Ga2O3 (space group R-3c), corundum-type structure, in shear on (0001) along [-1100], other stresses relaxed by RPBE (remark: not checked against measurements; in r2SCAN an instability sets in before the peak) => engineering shear strain at the peak stress 19.1 %
TaAl3 (space group I4/mmm), D022 structure, in shear on (001) along [010], other stresses relaxed by RPBE (remark: not checked against measurements; in r2SCAN an instability sets in before the peak) => engineering shear strain at the peak stress 28 %
BeCu (space group Pm-3m), under (110)[001] shear, all other stress components relaxed by RPBE (remark: not checked against measurements; in r2SCAN an instability sets in before the peak) => engineering shear strain at the peak stress 24.5 %
zirconium disulphide (space group P-3m1), 1T polytype, shearing of (0001) planes in the [2-1-10] direction, other stresses allowed to relax by rev-vdW-DF2 (remark: not checked against measurements; the indices depend on the axes' setting, which may be turned 180° about c from the usual one) => engineering shear strain at the peak stress 8.8 %
hafnium(IV) sulfide (space group P-3m1), 1T polytype, shearing of (0001) planes in the [-1100] direction, other stresses allowed to relax by r2SCAN+rVV10 (remark: not checked against measurements; the indices depend on the axes' setting, which may be turned 180° about c from the usual one) => engineering shear strain at the peak stress 12.2 %
copper dialuminide (space group I4/mcm), C16, [1-11](110) shear, all other σ_ij = 0 by RPBE (remark: not checked against measurements) => engineering shear strain at the peak stress 18.6 %
aluminum monophosphide (space group F-43m), under (111)[11-2] shear, all other stress components relaxed by PBEsol (remark: not checked against measurements; another distortion may set in much earlier) => engineering shear strain at the peak stress 31.5 %
cobalt monoaluminide (space group Pm-3m), under (110)[1-11] shear, all other stress components relaxed by RPBE (remark: not checked against measurements) => engineering shear strain at the peak stress 31.5 %